Calculated properties

| crystal | symmetry | theory | result |
|---|---|---|---|
| Ba₂Cu₂HfSe₅ | C2/m | r2SCAN+rVV10 shifted to the HSE06 gap | refractive index at 589 nm (at 12° from a) 2.84; refractive index at 589 nm (along b) 3.07; refractive index at 589 nm (at 14° from c) 3.34 |
| Rb₃I₂Cl | P-3m1 | r2SCAN+rVV10 shifted to the HSE06 gap | refractive index at 589 nm (across c) 1.69; refractive index at 589 nm (along c) 1.70 |